compound; system; theory; remark; stable charge with the Fermi level at the VBM of amorphous InGaZnO4 [e]; stable charge with the Fermi level at the CBM of amorphous InGaZnO4 [e]
S-decorated O vacancy near the interface of amorphous HfO2 on amorphous InGaZnO4; 0.0 Å into the amorphous HfO2 from interface 1; HSE06; "one site in one model; shallow levels aren't counted; the defect moves or rebonds away from this site; includes a wider rearrangement of the stack; a more oxidized form may be more stable"; 6; 0.00
interstitial O near the a-SiO2/a-InGaZnO4 interface (model 2); 5.2 Å into the amorphous InGaZnO4 from interface 2, bonded to 1 O at charge +2, bonded to 1 Si + 2 Zn at charge -2; TASK; "one site in one model; shallow levels aren't counted; the defect moves or rebonds away from this site; its depth differs with its charge"; 1; -2
Si-on-Ga substitutional defect near the amorphous Al2O3/amorphous InGaZnO4 heterointerface; 0.3 Å into the amorphous InGaZnO4 from interface 2, at a site bonded to 5 O; r2SCAN; "one site in one model; shallow levels aren't counted"; 3; 1